Calculated properties

Q: What does LDA give for tetragonal (P42/nmc) Hf0.5Zr0.5O2 with Mg on 3.12% of the cation sites and compensating vacancies on 1.56% of the O sites (clamped to the polar phase's (001) plane at -2% biaxial strain, in its own lowest orientation, one quasi-random Zr16Hf15MgO63 cell) (remark: not checked against measurements)?
A: The mean optical permittivity is 5.34.

Task: estimate the r²SCAN result for the coherent twin boundary through the cations on (111) in lead telluride (Fm-3m).
Answer: expansion normal to the fault 0.205 Å

Task: estimate the HSE06 result for C on O's site in HfO2 (P42/nmc) (with the pure elements as reservoirs) (remark: an unsure finite-size correction; not checked against measurements).
Answer: formation energy with Fermi level in mid gap 6.48 eV, most stable charge with Fermi level in mid gap 6 e and formation energy with Fermi level at valence band top (charge +6) -12.47 eV

Q: What does optB88-vdW//rev-vdW-DF2 give for P adlayer on the Si-terminated Mo$_3$Si(110) surface (lateral cell area: 1.35 nm²) (remark: not checked against measurements)?
A: The mean formation energy per adsorbate (13.3 per nm², against PH3(g) and H2(g)) is -0.54 eV and the mean formation energy per adsorbate (14.8 per nm², against PH3(g) and H2(g)) is -0.43 eV.

Q: What does optB88-vdW//rev-vdW-DF2 give for an adlayer of NiCp on Ni/Si-terminated NiSi(111) (lateral cell area: 1.16 nm²) (remark: not checked against measurements)?
A: The mean formation energy per adsorbate (0.9 per nm², against Ni(s), CH4(g) and H2(g)) is 4.07 eV, the mean formation energy per adsorbate (1.7 per nm², against Ni(s), CH4(g) and H2(g)) is 4.08 eV, the mean formation energy per adsorbate (2.6 per nm², against Ni(s), CH4(g) and H2(g)) is 4.10 eV, the mean formation energy per adsorbate (3.5 per nm², against Ni(s), CH4(g) and H2(g)) is 4.51 eV and the mean formation energy per adsorbate (4.3 per nm², against Ni(s), CH4(g) and H2(g)) is 4.92 eV.

Q: What does r²SCAN give for the Σ33(714)[11-2] symmetric tilt GB in fcc Al (remark: not checked against measurements)?
A: The work of separation to the crystal's plain, relaxed faces is 1.62 J/m² and the work of cleaving the perfect crystal on the boundary's planes is 2.29 J/m².

Q: What does PBEsol on HSE06 geometries give for the hydrogen interstitial in diamond (carbon) (charge 0, spin 1/2, about D3d symmetry, nucleus: C with 1 H at 1.13 Å and 3 C at 1.48 to 1.49 Å, with the most spin, mean of 2 alike)?
A: The isotropic ¹³C hyperfine coupling a is 92.6 MHz, the axial ¹³C hyperfine coupling b (A∥ = a + 2b) is 47.0 MHz and the net spin on the atom (in its Voronoi cell) is 0.305 electrons.

Task: estimate the PBEsol on r2SCAN+rVV10 geometries result for a (110) rs-SrO/rs-BaO SL (1/1 cation-plane stacking, stress-free, P4mm, pseudocubic a ≤ b) (remark: not checked against measurements).
Answer: mean Born effective charge of Sr along a 2.45 e, mean Born effective charge of Sr along b 2.45 e, mean Born effective charge of Sr along c 2.51 e, mean Born effective charge of Ba along a 2.77 e, mean Born effective charge of Ba along b 2.77 e and mean Born effective charge of Ba along c 2.68 e

Q: What does r2SCAN+rVV10 give for the reaction O-H* + Mo(NMe2)4 → O-Mo(NMe2)3* + HNMe2 (Mo(NMe2)4 = tetrakis(dimethylamido)molybdenum) at a full inhibitor layer of acetylacetone (enol) (bound by Hacac + OH* → C5H7O2* + H2O; 3.6 per nm²), less one molecule per cell, on OH-terminated amorphous Al$_2$O$_3$ (7.2 OH nm⁻²) (slab cell with a surface area of 1.11 nm²) (remark: one patch of a glass that a learned potential made; the slab has a lower form)?
A: The Bader charge of the reacting O atom at the transition state is -1.41 e, the Bader charge of the reacting H atom at the transition state is 0.55 e, the Bader charge of the reacting Mo atom at the transition state is 2.02 e and the Bader charge of the reacting N atom at the transition state is -1.23 e.

Q: What does LAK on r2SCAN geometries give for a Ga atom (bonded to 5 O; 2.41 Å from the defect) at interstitial H (charge +1; as a hydroxyl; nearest metals Zn at 2.3 Å, Ga at 2.4 Å, Zn at 2.7 Å, In at 2.8 Å and Ga at 2.9 Å) in a-In–Ga–Zn–O with cation ratio In:Ga:Zn = 3:1:2 (remark: such values missed their lab check; a learned potential made the glass)?
A: The quadrupole coupling C_Q of ⁷¹Ga is -15.3 MHz.

Q: What does LAK on r2SCAN+rVV10 geometries give for 2H-phase MoTe$_2$ (P63/mmc) with 12.5% substitution of Ta for Mo (dopant density 1.6×10²¹ cm⁻³) (periodically doped bulk layered solid, neutral dopants, cell held at the pristine r2SCAN+rVV10 size and shape, no spin-orbit interaction) (remark: not checked against measurements)?
A: The theoretical band gap of the undoped host is 0.942 eV.

Q: What does r²SCAN give for the (411) twin boundary in rutile TiO2 (remark: not checked against measurements)?
A: The work of cleaving the perfect crystal on the boundary's planes is 2.17 J/m².

Q: What does PBEsol + Boltzmann transport with a constant mean free path give for Sc$_3$NiSi$_3$ (scandium nickel silicide) (C2/m) (r²SCAN meta-GGA geometry, axes labelled c, a, b from longest to shortest) (remark: the same calculation in r2SCAN missed its lab check)?
A: The ordinary weak-field Hall coefficient at 295 K (negative if electron-like) (averaged over directions) is 3.67 ×10⁻¹⁰ m³/C.

Q: What does PBEsol give for wurtzite AlN with Mg on 8.33% of the cation sites and Ti on 8.33% of the cation sites ((0001) film at 0% biaxial strain, one quasi-random Al40Mg4Ti4N48 cell) (remark: the same calculation in r2SCAN+rVV10 missed its lab check)?
A: The optical permittivity perpendicular to c is 4.99 and the optical permittivity along c is 5.38.

Q: What does ωB97M-V//ωB97X-D3(BJ) give for gaseous CrF⁻ (anion of: chromium monofluoride)?
A: The ground-state spin multiplicity is 5.

Task: estimate the transition-state theory on rev-vdW-DF2//r2SCAN+rVV10 result for the reaction Ge-H* + HfCl4 → Ge-Cl* + HfHCl3 (ligand's swap with surface hydrogen) on Ge(100)-2×1 with both atoms of every dimer capped by a single H (lateral cell area of 1.28 nm²) (remark: not checked against measurements; the products lie above the transition state).
Answer: log10 of the rate constant of crossing the barrier in s⁻¹ (from the adsorbed state, 300 °C) 2.7 and log10 of the rate constant of crossing the barrier in s⁻¹ (from the adsorbed state, 400 °C) 4.2

Task: estimate the ωB97M-V//ωB97X-D3(BJ) result for the InCl$_3$⁻ + PH$_3$ channel of dissociative attachment to InCl$_3$(PH$_3$) in the gas phase (remark: not checked against measurements).
Answer: thermochemical threshold energy at 0 K -1.75 eV

Task: estimate the LAK + Landauer transport result for the Mo-doped Σ3 (111)[1-10] coherent twin grain boundary of fcc Cu (sitting substitutionally on Cu positions, solute excess counted as 1.51 solute atoms per nm²) (remark: the same calculation in r2SCAN missed its lab check on pure metals' clean boundaries; the solute hardly binds there; the solute's site lies off the boundary plane; may not be converged).
Answer: specific resistance added to the clean boundary's 0.482 fΩ m², specific resistance 0.507 fΩ m², mean electron reflection probability 36.1 % and Landauer conductance per area 0.7120 ×10¹⁵ S/m²

Task: estimate the CCSD(T)//ωB97X-D3(BJ) result for the gas-phase dissociative electron attachment e⁻ + CuMe2 → CuMe⁻ + CH3 (remark: not checked against measurements).
Answer: thermochemical threshold energy at 0 K 0.71 eV

Task: estimate the PBEsol (partly with r2SCAN force constants) + T-matrix and Boltzmann transport result for Li on Si's site in 4H-SiC (P63mc) (4H polytype, quasi-cubic (k) Si site, neutral, 3 unpaired electrons, 1e20 defects/cm³, 300 K, relaxation-time approximation) (remark: the same calculation in r2SCAN missed its lab check; leaves out scattering by the defect's spin or reorientation; the change in the bonds probably reaches beyond the atoms calculated; from a small supercell, whose images affect the defect strongly).
Answer: phonon frequency (below which 50% of the heat is carried) 2.6 THz and phonon mean free path (below which 50% of the heat is carried) 1100 nm

Task: estimate the PBE0-D3(BJ)/SMD//B3LYP-D4 with no outer waters and a literature proton hydration energy result for the loss of H⁺ from the monoanion C$_4$H$_3$O$_4$⁻ to form the dianion C$_4$H$_2$O$_4$²⁻ in water (ligand, in any protonation state: maleate) (remark: the same calculation in ωB97M-V/SMD missed its lab check; the method's mean absolute error on like measurements is 3.8 log units).
Answer: pKa at 25 °C 9.3

Task: estimate the r²SCAN result for wz-AlN:Mg,Si with 16.7% Mg and 16.7% Si as percentages of all cation sites ((0001) thin film under +3% biaxial strain, one quasirandom Al$_{32}$Mg$_8$Si$_8$N$_{48}$ supercell) (remark: the same calculation in r2SCAN+rVV10 missed its lab check).
Answer: optical permittivity perpendicular to c 4.32 and optical permittivity along c 4.43

Q: What does ωB97M-V//r2SCAN+rVV10 give for the reaction La* + 3 Cl* + 3 Hacac(g) → La vacancy + La(acac)3(g) + 3 HCl(g) at a top La atom (originally bonded to 8 Cl) on LaCl3(10-10) (1.96 nm² cell) (remark: r2SCAN+rVV10 missed its lab check on which materials etch)?
A: The overall reaction energy per atom removed is 4.31 eV.

Q: What does HSE06 give for the magnesium interstitial in bixbyite yttrium oxide (remark: a lower state may be missing; this method missed its lab check on levels)?
A: The emission width at 300 K (hole capture at charge +1) is 0.68 eV.

Task: estimate the ωB97M-V/SMD//B3LYP-D4 result for water attack on cluster-modeled GeSn (GeH$_3$-SnH$_3$) with Ge-Sn bond rupture in aqueous solution (model with 3 extra explicit waters, reacting directly in pure water without forming an adduct) (remark: this method missed its lab check; the change with temperature is unreliable).
Answer: Gibbs energy barrier at 80 °C (largest rise from the reactants or any minimum reached first) 147.8 kJ/mol, log10 of the Eyring rate per bond in s⁻¹ (80 °C, in pure water) -9.0, Gibbs energy barrier at 160 °C (largest rise from the reactants or any minimum reached first) 158.3 kJ/mol and log10 of the Eyring rate per bond in s⁻¹ (160 °C, in pure water) -6.1

Task: estimate the r2SCAN ΔSCF on HSE06 geometries result for a Ge atom (bonded to 2 O at 1.78 Å and 2 Ge at 2.42 to 2.46 Å; 1.0 Å into the Ge from the interface) in a stack of GeO$_2$/Ge(001) system with nitrogen incorporation (remark: atoms' shifts narrowly missed their lab check; one small model of the interface).
Answer: core-level Ge 2p binding-energy shift (relative to the mean line inside the Ge) 0.93 eV

Q: What does r2SCAN with HSE06 band edges give for Ta on Ba's site in tetragonal BaTiO3 (P4mm) (with the pure elements as reservoirs) (remark: the perfect host is probably unstable at 0 K; not checked against measurements)?
A: The formation energy with Fermi level in mid gap is -0.02 eV and the most stable charge with Fermi level in mid gap is 3 e.

Q: What does PBEsol give for Ti_1 on monolayer MoS$_2$ (remark: the same calculation in r2SCAN+rVV10 missed its lab check on barriers; the adatom is metastable, as it's lower once it enters or rearranges the surface; it may sink or react before it hops; assumes that the spin changes freely along the path; functionals disagree on its spin)?
A: The hopping diffusion barrier in the easiest direction is 0.764 eV.

Task: estimate the DD-PBE0 result for amorphous indium zinc oxide (In:Zn = 2:1 in atomic ratio) with interstitial hydrogen (average over samples) (remark: a learned potential made the glass; the activation energy is too high, to judge by measurements).
Answer: long-range migration barrier from the deepest site (charge +1) 1.39 eV

Q: What does ωB97M-V/SMD//B3LYP-D4 give for the aqueous Si(OH)$_3$-OSi(OH)$_3$ + F⁻ reaction (Si–O cleavage, SiO$_2$ cluster model) (microsolvated by 6 extra waters, 1 mol/L etchant, associative route) (remark: this method missed its lab check; the change with temperature is unreliable)?
A: The Gibbs energy barrier at 80 °C (largest rise from the reactants or any minimum reached first) is 53.2 kJ/mol and the log10 of the Eyring rate per bond in s⁻¹ (80 °C, 1 mol/L of etchant) is 5.0.

Q: What does PBE0-D3(BJ)/SMD//B3LYP-D4 give for the aqueous reaction in which a water molecule, assisted by HF, cleaves the Si-F bond of Si(OH)$_3$-F (microsolvated by 3 extra waters, 1 mol/L etchant, associative route) (remark: this method missed its lab check; the change with temperature is unreliable)?
A: The log10 of the Eyring rate per bond in s⁻¹ (80 °C, 1 mol/L of etchant) is 0.0.

Q: What does LAK on r2SCAN geometries give for an In atom (bonded to 5 O; 3.56 Å from the defect) at an O vacancy holding one H (charge +1; as H on metal; the missing O was bonded to 2 In and 1 Ga; nearest metals Ga at 2.0 Å, In at 2.4 Å, In at 2.7 Å, In at 3.1 Å and In at 3.3 Å) in amorphous In-Ga-Zn oxide (In:Ga:Zn = 10:1:1) (remark: such values missed their lab check, which had only other elements; a learned potential made the glass; the sign means little, as η is near 1)?
A: The quadrupole coupling C_Q of ¹¹⁵In is -148 MHz.